Relaxed structures from a DFT study of the reaction In(CH3)3(g) → In(CH3)2* + CH3* (dissociative adsorption; In(CH3)2 goes to the As atom and CH3 to the Ga atom) at two bonded surface atoms (bare Ga and bare As) on clean GaAs(110)

They can include metastable forms and reference structures, such as a clean host or a free molecule. Learned potentials proposed many of the starting structures, and made any amorphous part.

A slab (As30C3Ga30H21In), relaxed in r2SCAN+rVV10 with the first 24 atoms held:
85
Lattice="11.9806 0 0 0 11.2954 0 0 0 27.5" pbc="T T F"
H 0 0.529 6.033
H 3.994 0.529 6.033
H 7.987 0.529 6.033
H 1.997 3.73 6
H 5.99 3.73 6
H 9.984 3.73 6
H 0 6.176 6.033
H 3.994 6.176 6.033
H 7.987 6.176 6.033
H 1.997 9.378 6
H 5.99 9.378 6
H 9.984 9.378 6
As 0 1.412 7.282
As 3.994 1.412 7.282
As 7.987 1.412 7.282
Ga 1.997 2.824 7.282
Ga 5.99 2.824 7.282
Ga 9.984 2.824 7.282
As 0 7.06 7.282
As 3.994 7.06 7.282
As 7.987 7.06 7.282
Ga 1.997 8.472 7.282
Ga 5.99 8.472 7.282
Ga 9.984 8.472 7.282
Ga 0.004 5.577 9.245
Ga 3.989 5.579 9.247
Ga 7.988 5.579 9.247
Ga -0.001 11.214 9.237
Ga 4 11.216 9.238
Ga 7.981 11.212 9.233
As 1.996 4.159 9.292
As 5.989 4.166 9.288
As 9.985 4.163 9.288
As 1.999 9.812 9.292
As 5.99 9.798 9.3
As 9.983 9.806 9.297
Ga 5.981 2.731 11.245
Ga 9.99 2.721 11.239
As 0.003 1.3 11.27
As 3.992 1.304 11.269
As 7.983 1.311 11.258
Ga 1.997 2.728 11.254
As 0.01 6.98 11.263
As 3.989 6.978 11.262
As 7.983 6.971 11.267
Ga 2.002 8.407 11.273
Ga 5.987 8.394 11.287
Ga 9.984 8.386 11.272
As 2.011 4.182 13.227
As 5.977 4.221 13.201
As 9.983 4.218 13.185
Ga 7.948 11.141 13.248
Ga 0.018 5.606 13.318
Ga 3.985 5.651 13.346
As 5.975 9.722 13.32
As 2.01 9.811 13.3
As 9.986 9.789 13.297
Ga 0.001 11.216 13.33
Ga 4.039 11.208 13.32
Ga 7.975 5.641 13.354
Ga 2.008 2.378 14.805
Ga 10.123 2.45 14.764
Ga 5.863 2.458 14.797
Ga 2.018 7.949 14.865
Ga 9.954 7.932 14.875
As 7.997 1.365 15.248
Ga 5.967 8.231 15.316
As 0.024 1.17 15.495
As 3.981 1.16 15.495
As 0.002 6.77 15.486
As 3.997 6.762 15.504
As 7.958 6.761 15.491
H 6.371 10.445 16.397
H 10.286 10.029 16.597
C 6.075 9.501 16.876
H 5.138 9.686 17.4
C 9.734 9.9 17.53
In 8.132 0.046 17.586
H 9.32 8.893 17.596
H 6.816 9.107 17.577
H 10.428 10.052 18.358
H 6.024 1.389 18.597
C 6.977 1.114 19.047
H 7.504 2.019 19.349
H 6.799 0.492 19.923

A slab (As30C3Ga30H21In), relaxed in r2SCAN+rVV10 with the first 24 atoms held:
85
Lattice="11.9806 0 0 0 11.2954 0 0 0 27.5" pbc="T T F"
H 0 0.529 6.033
H 3.994 0.529 6.033
H 7.987 0.529 6.033
H 1.997 3.73 6
H 5.99 3.73 6
H 9.984 3.73 6
H 0 6.176 6.033
H 3.994 6.176 6.033
H 7.987 6.176 6.033
H 1.997 9.378 6
H 5.99 9.378 6
H 9.984 9.378 6
As 0 1.412 7.282
As 3.994 1.412 7.282
As 7.987 1.412 7.282
Ga 1.997 2.824 7.282
Ga 5.99 2.824 7.282
Ga 9.984 2.824 7.282
As 0 7.06 7.282
As 3.994 7.06 7.282
As 7.987 7.06 7.282
Ga 1.997 8.472 7.282
Ga 5.99 8.472 7.282
Ga 9.984 8.472 7.282
Ga 3.993 5.58 9.245
Ga 7.991 5.578 9.248
Ga 11.978 5.577 9.246
Ga 0 11.215 9.237
Ga 3.999 11.214 9.235
Ga 7.98 11.215 9.237
As 1.996 4.163 9.287
As 5.99 4.166 9.288
As 9.985 4.158 9.292
As 1.998 9.807 9.298
As 5.99 9.799 9.299
As 9.982 9.813 9.291
Ga 1.986 2.718 11.237
Ga 6.001 2.731 11.245
As 3.996 1.312 11.261
As 7.987 1.303 11.268
As 11.975 1.298 11.27
Ga 9.981 2.73 11.256
As 3.997 6.972 11.263
As 7.994 6.981 11.262
As 11.973 6.98 11.263
Ga 1.998 8.388 11.273
Ga 5.996 8.396 11.286
Ga 9.981 8.409 11.272
As 1.992 4.207 13.183
As 6.008 4.228 13.196
As 9.966 4.19 13.227
Ga 4.03 11.139 13.25
Ga 3.997 5.627 13.337
Ga 11.964 5.604 13.316
As 6.003 9.725 13.317
As 1.995 9.785 13.306
As 9.972 9.814 13.298
Ga 0.001 11.217 13.333
Ga 7.942 11.21 13.322
Ga 7.994 5.664 13.351
Ga 1.873 2.441 14.77
Ga 9.986 2.383 14.802
Ga 6.119 2.463 14.788
Ga 2.032 7.912 14.868
Ga 9.966 7.956 14.866
As 4 1.357 15.251
Ga 5.998 8.225 15.298
As 8.006 1.173 15.487
As 11.962 1.17 15.496
As 4.021 6.732 15.481
As 7.982 6.78 15.512
As 11.978 6.768 15.487
H 6.068 10.476 16.552
H 1.815 10.02 16.805
C 5.732 9.482 16.858
H 4.645 9.384 16.969
In 3.947 0.171 17.659
H 6.222 9.186 17.785
C 2.186 10.231 17.809
H 2.42 9.297 18.321
H 1.398 10.752 18.353
H 6.302 1.156 18.538
C 5.296 1.232 18.951
H 5.008 2.283 18.991
H 5.282 0.816 19.958

A slab (As30C3Ga30H21In), relaxed in r2SCAN+rVV10 with the first 24 atoms held:
85
Lattice="11.9806 0 0 0 11.2954 0 0 0 27.5" pbc="T T F"
H 0 0.529 6.033
H 3.994 0.529 6.033
H 7.987 0.529 6.033
H 1.997 3.73 6
H 5.99 3.73 6
H 9.984 3.73 6
H 0 6.176 6.033
H 3.994 6.176 6.033
H 7.987 6.176 6.033
H 1.997 9.378 6
H 5.99 9.378 6
H 9.984 9.378 6
As 0 1.412 7.282
As 3.994 1.412 7.282
As 7.987 1.412 7.282
Ga 1.997 2.824 7.282
Ga 5.99 2.824 7.282
Ga 9.984 2.824 7.282
As 0 7.06 7.282
As 3.994 7.06 7.282
As 7.987 7.06 7.282
Ga 1.997 8.472 7.282
Ga 5.99 8.472 7.282
Ga 9.984 8.472 7.282
Ga 3.995 5.579 9.245
Ga 7.99 5.577 9.246
Ga 11.976 5.579 9.248
Ga 0.007 11.216 9.237
Ga 3.988 11.213 9.235
Ga 7.988 11.214 9.237
As 1.996 4.166 9.288
As 5.991 4.162 9.287
As 9.983 4.158 9.293
As 1.997 9.8 9.297
As 5.989 9.807 9.298
As 9.986 9.812 9.292
Ga 1.986 2.731 11.245
Ga 6 2.716 11.236
As 3.989 1.31 11.264
As 7.991 1.296 11.27
As 11.979 1.303 11.269
Ga 9.984 2.727 11.255
As 3.99 6.973 11.263
As 7.996 6.983 11.263
As 11.976 6.981 11.264
Ga 1.993 8.397 11.283
Ga 5.988 8.389 11.275
Ga 9.988 8.408 11.273
As 1.982 4.224 13.198
As 5.998 4.21 13.178
As 9.999 4.186 13.226
Ga 3.991 5.627 13.337
Ga 8.005 5.607 13.315
Ga 11.973 5.654 13.349
As 1.981 9.723 13.316
As 5.988 9.788 13.308
As 9.995 9.813 13.299
Ga 3.953 11.147 13.262
Ga 0.044 11.208 13.323
Ga 7.985 11.217 13.336
Ga 6.122 2.45 14.768
Ga 9.99 2.381 14.802
Ga 1.881 2.46 14.793
Ga 5.953 7.917 14.872
Ga 9.996 7.955 14.866
As 4.002 1.367 15.269
Ga 1.974 8.188 15.279
As 8.01 1.174 15.496
As 11.969 1.172 15.487
As 3.969 6.725 15.483
As 7.986 6.767 15.487
As 11.969 6.762 15.516
H 3.246 9.861 16.318
C 2.319 9.498 16.781
H 6.26 10.104 16.78
H 1.557 10.273 16.857
In 4.059 0.121 17.671
H 2.505 8.984 17.724
C 5.782 10.122 17.761
H 5.457 9.118 18.035
H 1.775 1.319 18.459
H 6.515 10.473 18.488
C 2.724 1.181 18.976
H 3.143 2.158 19.219
H 2.559 0.623 19.896

A slab (As30C3Ga30H21In), relaxed in r2SCAN+rVV10 with the first 24 atoms held:
85
Lattice="11.9806 0 0 0 11.2954 0 0 0 27.5" pbc="T T F"
H 0 0.529 6.033
H 3.994 0.529 6.033
H 7.987 0.529 6.033
H 1.997 3.73 6
H 5.99 3.73 6
H 9.984 3.73 6
H 0 6.176 6.033
H 3.994 6.176 6.033
H 7.987 6.176 6.033
H 1.997 9.378 6
H 5.99 9.378 6
H 9.984 9.378 6
As 0 1.412 7.282
As 3.994 1.412 7.282
As 7.987 1.412 7.282
Ga 1.997 2.824 7.282
Ga 5.99 2.824 7.282
Ga 9.984 2.824 7.282
As 0 7.06 7.282
As 3.994 7.06 7.282
As 7.987 7.06 7.282
Ga 1.997 8.472 7.282
Ga 5.99 8.472 7.282
Ga 9.984 8.472 7.282
Ga 4.003 5.571 9.244
Ga 7.982 5.57 9.239
Ga 11.977 5.57 9.237
Ga 0 11.221 9.243
Ga 3.995 11.215 9.228
Ga 7.986 11.225 9.245
As 1.997 4.167 9.291
As 5.992 4.153 9.304
As 9.982 4.161 9.292
As 1.996 9.805 9.293
As 5.992 9.806 9.293
As 9.983 9.809 9.292
As 4 1.345 11.221
Ga 1.993 8.364 11.249
As 7.984 1.326 11.263
As 11.978 1.327 11.265
Ga 1.993 2.749 11.263
Ga 9.977 2.746 11.266
Ga 6.002 2.763 11.306
As 3.997 6.951 11.279
As 7.99 6.952 11.267
As 11.975 6.95 11.266
Ga 5.997 8.373 11.254
Ga 9.982 8.38 11.256
As 1.992 9.826 13.223
As 6.013 9.831 13.233
As 9.966 9.831 13.235
Ga 4.006 11.224 13.21
As 5.995 4.106 13.336
As 2.011 4.175 13.275
As 9.97 4.164 13.271
Ga 7.951 5.573 13.329
Ga 11.972 5.576 13.33
Ga 11.968 11.234 13.31
Ga 7.987 11.294 13.345
Ga 4.046 5.581 13.353
Ga 1.891 2.331 14.825
Ga 9.944 2.327 14.84
Ga 1.976 8.006 14.801
Ga 6.013 8.017 14.82
Ga 9.984 8.006 14.799
As 4.033 1.291 15.253
Ga 6.137 2.724 15.386
As 7.993 1.124 15.501
As 11.934 1.119 15.494
As 7.997 6.814 15.475
As 11.975 6.806 15.472
As 3.991 6.86 15.494
H 1.173 9.882 16.745
H 6.617 9.941 16.762
In 3.892 10.435 16.786
H 5.01 4.333 17.047
C 5.933 3.751 17.055
H 6.775 4.434 17.18
C 1.955 9.788 17.498
C 5.834 9.816 17.512
H 5.913 3.058 17.899
H 2.003 8.767 17.877
H 5.809 8.788 17.873
H 1.687 10.461 18.317
H 6.09 10.479 18.343

A slab (As30C3Ga30H21In), relaxed in r2SCAN+rVV10 with the first 24 atoms held:
85
Lattice="11.9806 0 0 0 11.2954 0 0 0 27.5" pbc="T T F"
H 0 0.529 6.033
H 3.994 0.529 6.033
H 7.987 0.529 6.033
H 1.997 3.73 6
H 5.99 3.73 6
H 9.984 3.73 6
H 0 6.176 6.033
H 3.994 6.176 6.033
H 7.987 6.176 6.033
H 1.997 9.378 6
H 5.99 9.378 6
H 9.984 9.378 6
As 0 1.412 7.282
As 3.994 1.412 7.282
As 7.987 1.412 7.282
Ga 1.997 2.824 7.282
Ga 5.99 2.824 7.282
Ga 9.984 2.824 7.282
As 0 7.06 7.282
As 3.994 7.06 7.282
As 7.987 7.06 7.282
Ga 1.997 8.472 7.282
Ga 5.99 8.472 7.282
Ga 9.984 8.472 7.282
Ga 0.004 5.577 9.245
Ga 3.989 5.579 9.247
Ga 7.988 5.579 9.247
Ga -0.001 11.214 9.237
Ga 4 11.216 9.238
Ga 7.981 11.212 9.233
As 1.996 4.159 9.292
As 5.989 4.166 9.288
As 9.985 4.163 9.288
As 1.999 9.812 9.292
As 5.99 9.798 9.3
As 9.983 9.806 9.297
Ga 5.981 2.731 11.245
Ga 9.99 2.721 11.239
As 0.003 1.301 11.27
As 3.992 1.304 11.269
As 7.983 1.312 11.258
Ga 1.997 2.728 11.254
As 0.01 6.98 11.263
As 3.989 6.978 11.262
As 7.983 6.971 11.267
Ga 2.002 8.407 11.273
Ga 5.986 8.394 11.287
Ga 9.984 8.386 11.272
As 2.011 4.182 13.227
As 5.976 4.221 13.201
As 9.983 4.218 13.185
Ga 7.948 11.141 13.248
Ga 0.018 5.606 13.318
Ga 3.985 5.651 13.346
As 5.975 9.722 13.319
As 2.01 9.811 13.3
As 9.986 9.789 13.297
Ga 0.001 11.216 13.33
Ga 4.039 11.208 13.32
Ga 7.975 5.641 13.354
Ga 2.008 2.378 14.805
Ga 10.122 2.45 14.764
Ga 5.863 2.458 14.796
Ga 2.018 7.949 14.865
Ga 9.954 7.932 14.875
As 7.996 1.364 15.248
Ga 5.968 8.232 15.316
As 0.023 1.17 15.495
As 3.981 1.16 15.495
As 0.002 6.77 15.486
As 3.997 6.763 15.504
As 7.958 6.761 15.491
H 6.362 10.449 16.401
H 10.284 10.028 16.593
C 6.075 9.501 16.877
H 5.139 9.677 17.407
C 9.734 9.899 17.528
In 8.132 0.045 17.585
H 9.321 8.892 17.595
H 6.822 9.11 17.573
H 10.43 10.052 18.353
H 6.023 1.384 18.6
C 6.98 1.114 19.047
H 7.504 2.023 19.342
H 6.808 0.496 19.927

A slab (As30C3Ga30H21In), relaxed in r2SCAN+rVV10 with the first 24 atoms held:
85
Lattice="11.9806 0 0 0 11.2954 0 0 0 27.5" pbc="T T F"
H 0 0.529 6.033
H 3.994 0.529 6.033
H 7.987 0.529 6.033
H 1.997 3.73 6
H 5.99 3.73 6
H 9.984 3.73 6
H 0 6.176 6.033
H 3.994 6.176 6.033
H 7.987 6.176 6.033
H 1.997 9.378 6
H 5.99 9.378 6
H 9.984 9.378 6
As 0 1.412 7.282
As 3.994 1.412 7.282
As 7.987 1.412 7.282
Ga 1.997 2.824 7.282
Ga 5.99 2.824 7.282
Ga 9.984 2.824 7.282
As 0 7.06 7.282
As 3.994 7.06 7.282
As 7.987 7.06 7.282
Ga 1.997 8.472 7.282
Ga 5.99 8.472 7.282
Ga 9.984 8.472 7.282
Ga 3.993 5.579 9.247
Ga 7.991 5.579 9.247
Ga 11.977 5.577 9.245
Ga 0.001 11.214 9.238
Ga 4 11.212 9.233
Ga 7.98 11.216 9.238
As 1.996 4.163 9.288
As 5.991 4.166 9.288
As 9.984 4.159 9.292
As 1.998 9.806 9.297
As 5.991 9.798 9.3
As 9.982 9.813 9.293
Ga 1.99 2.722 11.24
Ga 5.999 2.731 11.245
As 3.997 1.312 11.258
As 7.988 1.305 11.269
As 11.978 1.301 11.27
Ga 9.983 2.728 11.254
As 3.998 6.97 11.267
As 7.992 6.978 11.263
As 11.97 6.979 11.263
Ga 1.997 8.385 11.27
Ga 5.995 8.394 11.287
Ga 9.979 8.408 11.273
As 1.997 4.218 13.185
As 6.004 4.222 13.201
As 9.969 4.183 13.227
Ga 4.032 11.141 13.247
Ga 11.962 5.606 13.318
Ga 7.995 5.652 13.347
As 6.005 9.722 13.319
As 1.994 9.787 13.293
As 9.971 9.811 13.301
Ga 0 11.215 13.329
Ga 7.942 11.208 13.32
Ga 4.005 5.641 13.355
Ga 1.859 2.448 14.764
Ga 9.975 2.377 14.804
Ga 6.12 2.457 14.795
Ga 2.024 7.933 14.876
Ga 9.961 7.949 14.866
As 3.986 1.365 15.247
Ga 6.011 8.234 15.316
As 8.001 1.16 15.495
As 11.959 1.169 15.495
As 4.021 6.764 15.492
As 7.982 6.764 15.504
As 11.977 6.769 15.486
H 5.614 10.45 16.4
H 1.733 9.991 16.527
C 5.899 9.502 16.877
H 6.832 9.678 17.413
C 2.232 9.896 17.493
In 3.83 0.046 17.579
H 2.632 8.89 17.624
H 5.148 9.109 17.568
H 1.491 10.086 18.27
H 5.969 1.264 18.673
C 4.959 1.118 19.056
H 4.503 2.092 19.232
H 5.001 0.564 19.993

A slab (As30C3Ga30H21In), relaxed in r2SCAN+rVV10 with the first 24 atoms held:
85
Lattice="11.9806 0 0 0 11.2954 0 0 0 27.5" pbc="T T F"
H 0 0.529 6.033
H 3.994 0.529 6.033
H 7.987 0.529 6.033
H 1.997 3.73 6
H 5.99 3.73 6
H 9.984 3.73 6
H 0 6.176 6.033
H 3.994 6.176 6.033
H 7.987 6.176 6.033
H 1.997 9.378 6
H 5.99 9.378 6
H 9.984 9.378 6
As 0 1.412 7.282
As 3.994 1.412 7.282
As 7.987 1.412 7.282
Ga 1.997 2.824 7.282
Ga 5.99 2.824 7.282
Ga 9.984 2.824 7.282
As 0 7.06 7.282
As 3.994 7.06 7.282
As 7.987 7.06 7.282
Ga 1.997 8.472 7.282
Ga 5.99 8.472 7.282
Ga 9.984 8.472 7.282
Ga 3.993 5.575 9.243
Ga 7.99 5.576 9.246
Ga 11.978 5.576 9.246
Ga 0.001 11.218 9.24
Ga 3.994 11.217 9.238
Ga 7.986 11.218 9.24
As 1.995 4.163 9.29
As 5.992 4.163 9.29
As 9.984 4.16 9.292
As 1.997 9.806 9.292
As 5.99 9.806 9.292
As 9.984 9.81 9.293
As 3.993 1.318 11.264
As 7.989 1.311 11.268
As 11.978 1.311 11.268
Ga 1.99 2.734 11.253
Ga 5.997 2.735 11.254
Ga 9.983 2.737 11.26
As 3.993 6.964 11.264
As 7.992 6.97 11.27
As 11.975 6.97 11.27
Ga 1.996 8.382 11.259
Ga 5.991 8.382 11.259
Ga 9.984 8.397 11.268
As 1.991 4.2 13.226
As 5.996 4.201 13.226
As 9.983 4.181 13.246
Ga 3.993 5.62 13.343
Ga 7.995 5.619 13.346
Ga 11.972 5.618 13.345
As 1.992 9.785 13.259
As 5.996 9.783 13.258
As 9.984 9.82 13.278
Ga 0.014 11.228 13.328
Ga 3.994 11.191 13.288
Ga 7.972 11.228 13.328
Ga 1.918 2.407 14.806
Ga 6.069 2.407 14.807
Ga 9.984 2.358 14.812
Ga 9.983 7.984 14.854
Ga 1.987 8.059 14.992
Ga 6 8.064 15
As 3.993 1.282 15.361
As 7.998 1.155 15.496
As 11.969 1.155 15.496
As 3.993 6.776 15.476
As 7.999 6.787 15.511
As 11.968 6.786 15.509
H 2.21 9.915 16.081
H 5.73 9.898 16.064
C 5.721 9.69 17.143
C 2.257 9.699 17.158
H 2.556 8.673 17.384
H 5.427 8.669 17.393
H 1.287 9.925 17.596
H 6.701 9.929 17.551
In 3.992 10.977 17.696
H 3.133 1.807 19.183
H 4.908 1.779 19.188
C 4.01 1.166 19.266
H 4 0.682 20.243
